Computed values

Crystal, Space group, Case, Functional, EA [eV]
(010)-oriented double perovskite NbLa2LiO6 surface, -, 5.8-Å-thick slab, PBEsol, 1.8
Zr2TiGeO8, Cmmm, "(010) surface, 10.0 Å film", r2SCAN+D3(BJ), 5.8
ZnPo, F-43m, "(110) surface, 15.5 Å film", PBEsol, 4.2
monoclinic RhSbS3, P21/m, "2D form, number of layers: 3", rVV10, 5.1
(11-20)-oriented rhombohedral Sc2SiS surface, R-3m, 3.7-Å-thick slab, r²SCAN, 3.9
(110)-oriented cubic CrRb3H6 surface, Fm-3m, 12.3-Å-thick slab, PBEsol, 1.6
(100)-oriented tetragonal SnAg2BeS4 surface, I-42m, 5.2-Å-thick slab, r²SCAN, 4.7
monoclinic Sb2AsSe2, C2/m, "2D form, layer number N = 1", r2SCAN+D3(BJ), 3.6
(110)-oriented monoclinic Sn3Sr2O8 surface, C2/m, 16.7-Å-thick slab, PBEsol, 3.5
(100)-oriented orthorhombic Hg2CdSTe2 surface, Imm2, 11.2-Å-thick slab, SCAN+rVV10, 4.7
LaVO4, P4/nbm, "(100) surface, 11.5 Å film", MS-B86bl, 3.6
ZrO2, -, "(110) film, about 7 Å thick, with W for the outermost Zr", PBEsol, 4.7
MgZn2P2, P-3m1, "(11-20) surface, 9.8 Å film", WC, 4.0
(100)-oriented tetragonal LiCsI2 surface, P4/nmm, 11.0-Å-thick slab, PBEsol, 1.9
(001)-oriented orthorhombic TlO4Cl surface, Pnma, 7.5-Å-thick slab, r²SCAN, 2.1
rhombohedral Y2CI2, R-3m, "2D form, number of layers: 2", r2SCAN+D3(BJ), 4.5